Simulation summary

Experimentally, Al (Fm-3m) has a work function of 4.25 eV.
Q: What does r²SCAN give for the (10-10) surface of hcp Al (space group P63/mmc)?
A: The work function is 4.20 eV.

Task: estimate the r²SCAN result for a Mo$_2$MnB$_2$(210) slab (space group P4/mbm).
Answer: work function 4.56 eV

Q: What does r²SCAN give for a NaAl$_4$Mo$_3$Re$_4$O$_{27}$(010) slab (space group Pmc2$_1$)?
A: The work function is 5.99 eV.

Q: What does r²SCAN give for a Sr$_2$AlRhO$_6$(21-30) slab (space group P6$_3$mc)?
A: The work function is 5.21 eV.

Task: estimate the r²SCAN result for the (01-15) surface of Sn4Bi (space group R-3m).
Answer: work function 4.19 eV

Task: estimate the r²SCAN result for a Ni$_2$AlO$_4$(100) slab (space group Fd-3m).
Answer: work function 5.59 eV

Task: estimate the r²SCAN result for a ScTaN$_2$(10-14) slab (space group P6$_3$/mmc).
Answer: work function 2.93 eV

Q: What does r2SCAN+rVV10 give for a Sb$_4$Te$_5$(0001) slab (space group P-3m1)?
A: The work function is 4.52 eV.